First-principles data

The (110) face of VNbBa2O6 (I4/mmm) was studied in r2SCAN meta-GGA (remark: on the BaO side of (110), next to Ba and O), where its r2SCAN E_act for H2_ads dissociation equals 0.30 eV, its Ea(H2(g) dissociative adsorption, r2SCAN) equals 0.044 eV, its E_ads(dissociated H2, adjacent fragments, r2SCAN) equals -0.01 eV and its r2SCAN TS energy for H2 dissociation relative to the gas-phase molecule and clean surface equals 0.04 eV.
The (130) face of Zr3GeN (Cmcm) was studied in r2SCAN meta-GGA (remark: on (130), next to Zr), where its r2SCAN E_act for H2_ads dissociation equals 0.03 eV and its r2SCAN TS energy for H2 dissociation relative to the gas-phase molecule and clean surface equals -0.33 eV.
The (11-20) face of CuPt-ordered Ga0.5Al0.5As was studied in r2SCAN meta-GGA (remark: on (11−20), next to Al and As), where its r2SCAN E_act for H2_ads dissociation equals 0.81 eV, its Ea(H2(g) dissociative adsorption, r2SCAN) equals 0.75 eV, its E_ads(dissociated H2, adjacent fragments, r2SCAN) equals -0.24 eV and its r2SCAN TS energy for H2 dissociation relative to the gas-phase molecule and clean surface equals 0.75 eV.
Within r2SCAN meta-GGA, the (10-10) face of Y3GeN2 (P63/mmc) (remark: on (10−10), next to Ge and Y) is found to have a r2SCAN E_act for H2_ads dissociation of 0.00 eV, an E_ads(dissociated H2, adjacent fragments, r2SCAN) of -0.51 eV and a r2SCAN TS energy for H2 dissociation relative to the gas-phase molecule and clean surface of -0.14 eV.
The (001) surface of Ti4N5 (I4/m) was studied in r2SCAN meta-GGA (remark: on (001), next to N and Ti), where its r2SCAN E_act for H2_ads dissociation equals 0.59 eV, its Ea(H2(g) dissociative adsorption, r2SCAN) equals 0.5 eV, its E_ads(dissociated H2, adjacent fragments, r2SCAN) equals 0.15 eV and its r2SCAN TS energy for H2 dissociation relative to the gas-phase molecule and clean surface equals 0.50 eV.
The (100) surface of antiperovskite Sc3InN (Pm-3m) was studied in r2SCAN meta-GGA (remark: on the Sc2N side of (100), next to Sc), where its r2SCAN E_act for H2_ads dissociation equals 0.28 eV, its E_ads(dissociated H2, adjacent fragments, r2SCAN) equals -1.65 eV and its r2SCAN TS energy for H2 dissociation relative to the gas-phase molecule and clean surface equals -0.07 eV.
The (013) surface of Sc3As2 (Pnma) was studied in r2SCAN meta-GGA (remark: on (013), next to Sc), where its r2SCAN E_act for H2_ads dissociation equals 0.20 eV, its E_ads(dissociated H2, adjacent fragments, r2SCAN) equals -2.33 eV and its r2SCAN TS energy for H2 dissociation relative to the gas-phase molecule and clean surface equals -0.07 eV.
Within r2SCAN meta-GGA, the (001) face of t-lanthanum niobate (remark: on (001), nearest to O) is found to have a r2SCAN E_act for H2_ads dissociation of 1.36 eV, an Ea(H2(g) dissociative adsorption, r2SCAN) of 1.252 eV and a r2SCAN TS energy for H2 dissociation relative to the gas-phase molecule and clean surface of 1.25 eV.
Within r2SCAN meta-GGA, the (10-11) face of Ga3Sc9O2 (P-3m1) (remark: on the Sc3O side of (10−11), next to Sc) is found to have a r2SCAN E_act for H2_ads dissociation of 0.27 eV, an E_ads(dissociated H2, adjacent fragments, r2SCAN) of -2.04 eV and a r2SCAN TS energy for H2 dissociation relative to the gas-phase molecule and clean surface of -0.13 eV.
Within r2SCAN meta-GGA, the (211) face of cubic BTO (Pm-3m) (remark: on (211), next to Ba, O and Ti) is found to have a r2SCAN E_act for H2_ads dissociation of 0.70 eV, an Ea(H2(g) dissociative adsorption, r2SCAN) of 0.62 eV, an E_ads(dissociated H2, adjacent fragments, r2SCAN) of 0.06 eV and a r2SCAN TS energy for H2 dissociation relative to the gas-phase molecule and clean surface of 0.62 eV.
Within r2SCAN meta-GGA, the (001) surface of Hf4ZrN4 (I4/m) (remark: on (001), next to Hf) is found to have a r2SCAN E_act for H2_ads dissociation of 0.47 eV, an Ea(H2(g) dissociative adsorption, r2SCAN) of 0.288 eV and a r2SCAN TS energy for H2 dissociation relative to the gas-phase molecule and clean surface of 0.29 eV.
Within r2SCAN meta-GGA, the (100) face of ZnNd3N (Pm-3m) (remark: on the Nd2N side of (100), next to Nd) is found to have a r2SCAN E_act for H2_ads dissociation of 0.19 eV, a r2SCAN TS energy for H2 dissociation relative to the gas-phase molecule and clean surface of -0.04 eV and an E_ads(dissociated H2, adjacent fragments, r2SCAN) of -1.28 eV.
Within r2SCAN meta-GGA, the (10-11) face of Zn15Rh2La2 (R-3m) (remark: on (10−11), next to La and Zn) is found to have a r2SCAN E_act for H2_ads dissociation of 0.50 eV, an Ea(H2(g) dissociative adsorption, r2SCAN) of 0.39 eV, an E_ads(dissociated H2, adjacent fragments, r2SCAN) of -0.47 eV and a r2SCAN TS energy for H2 dissociation relative to the gas-phase molecule and clean surface of 0.39 eV.
The (010) face of MgCu2SiTe3S (Cm) was studied in r2SCAN meta-GGA (remark: on (010), next to Cu), where its r2SCAN E_act for H2_ads dissociation equals 0.72 eV, its Ea(H2(g) dissociative adsorption, r2SCAN) equals 0.589 eV and its r2SCAN TS energy for H2 dissociation relative to the gas-phase molecule and clean surface equals 0.59 eV.
The (001) face of scheelite samarium vanadate was studied in r2SCAN meta-GGA (remark: on (001), next to O and Sm), where its r2SCAN E_act for H2_ads dissociation equals 1.28 eV, its Ea(H2(g) dissociative adsorption, r2SCAN) equals 1.136 eV and its r2SCAN TS energy for H2 dissociation relative to the gas-phase molecule and clean surface equals 1.14 eV.
Within r2SCAN meta-GGA, the (100) face of P-AlTi3C (remark: on the TiAl side of (100), next to Ti) is found to have a r2SCAN E_act for H2_ads dissociation of 0.25 eV and a r2SCAN TS energy for H2 dissociation relative to the gas-phase molecule and clean surface of -0.17 eV.
Within r2SCAN meta-GGA, the (01-12) face of ordered Hf0.375Zr0.625N (R-3m) (remark: on the HfZr3N4 side of (01−12), next to Zr) is found to have a r2SCAN E_act for H2_ads dissociation of 0.48 eV, an Ea(H2(g) dissociative adsorption, r2SCAN) of 0.294 eV and a r2SCAN TS energy for H2 dissociation relative to the gas-phase molecule and clean surface of 0.29 eV.
The (010) face of CrB-type YGe was studied in r2SCAN meta-GGA (remark: on (010), next to Y), where its r2SCAN E_act for H2_ads dissociation equals 0.46 eV, its Ea(H2(g) dissociative adsorption, r2SCAN) equals 0.301 eV, its E_ads(dissociated H2, adjacent fragments, r2SCAN) equals -0.73 eV and its r2SCAN TS energy for H2 dissociation relative to the gas-phase molecule and clean surface equals 0.30 eV.
The (112) face of scheelite-type silver perrhenate was studied in r2SCAN meta-GGA (remark: on (112), next to Ag and O), where its r2SCAN E_act for H2_ads dissociation equals 1.14 eV, its Ea(H2(g) dissociative adsorption, r2SCAN) equals 0.989 eV and its r2SCAN TS energy for H2 dissociation relative to the gas-phase molecule and clean surface equals 0.99 eV.
Within r2SCAN meta-GGA, the (130) face of Sc4O5 (I4/m) (remark: on (130), next to Sc) is found to have a r2SCAN E_act for H2_ads dissociation of 0.09 eV, a r2SCAN TS energy for H2 dissociation relative to the gas-phase molecule and clean surface of -0.07 eV and an E_ads(dissociated H2, adjacent fragments, r2SCAN) of -1.22 eV.
Within r2SCAN meta-GGA, the (001) face of In6TmCa (P4/mmm) (remark: on the CaIn side of (001), nearest to In) is found to have a r2SCAN E_act for H2_ads dissociation of 0.62 eV, an Ea(H2(g) dissociative adsorption, r2SCAN) of 0.526 eV, an E_ads(dissociated H2, adjacent fragments, r2SCAN) of 0.30 eV and a r2SCAN TS energy for H2 dissociation relative to the gas-phase molecule and clean surface of 0.53 eV.
Within r2SCAN meta-GGA, the (101) face of MnHfSi (Pnma) (remark: on (101), nearest to Hf) is found to have a r2SCAN E_act for H2_ads dissociation of 0.04 eV and a r2SCAN TS energy for H2 dissociation relative to the gas-phase molecule and clean surface of -0.32 eV.
Within r2SCAN meta-GGA, the (0001) face of AlCu2Ba2 (R-3m) (remark: on (0001), next to Ba) is found to have a r2SCAN E_act for H2_ads dissociation of 0.12 eV, an Ea(H2(g) dissociative adsorption, r2SCAN) of 0.05 eV, an E_ads(dissociated H2, adjacent fragments, r2SCAN) of -1.28 eV and a r2SCAN TS energy for H2 dissociation relative to the gas-phase molecule and clean surface of 0.05 eV.
The (210) face of Zn2Mg9Sr (I41/amd) was studied in r2SCAN meta-GGA (remark: on (210), next to Mg and Sr), where its r2SCAN E_act for H2_ads dissociation equals 0.47 eV, its Ea(H2(g) dissociative adsorption, r2SCAN) equals 0.384 eV, its E_ads(dissociated H2, adjacent fragments, r2SCAN) equals -0.86 eV and its r2SCAN TS energy for H2 dissociation relative to the gas-phase molecule and clean surface equals 0.38 eV.